Calculated properties

| Formula | Symmetry | Case | Theory | Volume per atom [A^3/atom] |
|---|---|---|---|---|
| NiPt2W3 | P4/mmm | - | HSE06 | 14.4 |
| Pb6S5Se | C2/m | -0.8% uniaxial strain along [100] | PBEsol | 26.1 |
| Pt4S | P-421c | - | PBEsol | 14.9 |
| LiAgCrO4 | I-4 | - | HSE06 | 15.0 |
| PtPdNb6 | Pm-3 | - | r2SCAN | 17.3 |
| WLa4As2Te | P2/m | - | HSE12 | 30.7 |
| Ga3Zn3Cd2 | R32 | - | HSE06 | 18.6 |
| Mn2HgGeO6 | R3 | - | r2SCAN | 11.0 |
| Sn5Ge10Pb | P3m1 | - | MACE-MPA-0 (machine-learned potential) | 28.0 |
| Sn2Zn2SeTe3 | I4/mmm | - | PET-OMAD-S (machine-learned potential) | 25.7 |
| Hf2TiSe6 | C2/m | -0.5% uniaxial strain along [010] | rev-vdW-DF2 | 23.7 |
| Ir2FeMo | P4/mmm | -2.4% uniaxial strain along [001] | r2SCAN+SOC | 13.4 |
| AlGaS2Te | P43 | - | HSE06 | 26.0 |
| Al6CoWNb | P2 | - | PET-OMat-S (machine-learned potential) | 15.2 |
| Hf4CN2 | P1 | P1 order with 75% unlike pairs | MACE-MPA-0 (machine-learned potential) | 13.6 |
| Ga2In5Sb7 | R3m | - | SG4 | 32.8 |
| Ga2HfF8 | C2/m | - | PET-MAD-S 1.6 (machine-learned potential) | 13.9 |
| Mo4Ti3 | I4/mmm | -1.6% biaxial strain in the (001) plane | HSEsol | 15.2 |
| TlY2CsTe4 | P-6m2 | +1.2% biaxial strain in the (0001) plane | HSE06 | 37.7 |
| epsilon-Fe2N-type W2C | - | +1% biaxial strain in the (11-20) plane | r2SCAN | 12.7 |
| Al2MoTa2W3 | Pm | - | EAM (force field) | 17.2 |
| CSe2 | Pnma | - | r2SCAN+D3(BJ) | 29.2 |
| Ni4CoPtFe2 | P4/mmm | - | MACE-MPA-0 (machine-learned potential) | 11.9 |
| KRhBr6 | R-3 | - | BEEF-vdW | 30.8 |